tetragonal Al₅RuTi in P4/mmm, neutral titanium vacancy defect, supercell size: 28 atoms / r2SCAN / average DOS within approximately ±0.4 eV of the Fermi level 0.365 states/eV per atom
SnGe3Se3Te in R3m / SevenNet-l3i5 (machine-learned potential) / lowest ω_opt(Γ) (< 0 if imaginary) 33.34 cm⁻¹
cubic CoPt₃ in Pm3̄m / HSE06 (remark: doubtful: it includes the strain energy of another functional's geometry) / formation energy per atom -0.39 eV per atom
tetragonal CuTaZn₂ in P4mm / LDA / average DOS within approximately ±0.2 eV of the Fermi level 0.408 states/eV per atom / mean carrier speed at the Fermi energy 6.360 10⁵ m/s
Al5P4Sb in R3m, S substituting for P (site 1 of 4), 1 in 12 / PBEsol / average DOS within approximately ±0.4 eV of the Fermi level 0.145 states/eV per atom
rhombohedral N₇NbTi₄Zr₂ in R3̄m / PET-OMAD-S (machine-learned potential) / Voigt–Reuss–Hill shear modulus 144.1 GPa / Young's modulus (Voigt–Reuss–Hill average) 364.5 GPa / single-crystal elastic constant C11 434.9 GPa / single-crystal elastic constant C12 136.5 GPa / single-crystal elastic constant C13 196.8 GPa / single-crystal elastic constant C33 390.2 GPa
triclinic SiSn in P1, antimony on the tin site (next to 2 Si and 2 Sn), 1 of 16 replaced / r2SCAN / average DOS within approximately ±0.4 eV of the Fermi level 0.177 states/eV per atom
Ca3LaGe2 in Pmc21 / PET-MAD-S 1.6 (machine-learned potential) / lowest ω_opt(Γ) (< 0 if imaginary) 59.21 cm⁻¹